DFT results

Calculations on Rb2LiAlF6 (space group P-3m1) with LDA yield an energy of formation of -3.38 eV per atom.
With GGA-PBEsol, we obtain for MgPd2 (space group Fd-3m) an energy of formation of -0.40 eV per atom.
With GGA-PBEsol, we obtain for Li2AcInSe3S (space group Cm) an energy of formation of -1.31 eV per atom.
Calculations on AlNi2In (space group P6_3/mmc) with r²SCAN yield an energy of formation of -0.36 eV per atom.
With r²SCAN, we obtain for Sr2IrBiO6 (space group P-1) (remark: not the ground state; doubtful) an energy of formation of -1.89 eV per atom.
Calculations on WTiSe3Te (space group P3m1) with r²SCAN+rVV10 (remark: doubtful: it includes the strain energy of another functional's geometry) yield an energy of formation of -0.71 eV per atom.
With SevenNet-0 (machine-learned potential), we obtain for Mg2RuGa3 (space group R-3m) an energy of formation of -0.35 eV per atom.
With GGA-PBEsol, we obtain for Ag3TeF (space group R3) an energy of formation of -0.38 eV per atom.